Computed values

* MnZr6I12 (R-3): DFT-PBEsol direction-averaged CLTE (PBEsol, full QHA, T = 300 K) 32.7 ×10⁻⁶ K⁻¹, PBEsol thermal expansion mode cancellation ratio −α$_{neg}$/α$_{pos}$ at 300 K 0.0 %, (∂T/∂P)_S at 300 K from PBEsol 17.0 K/GPa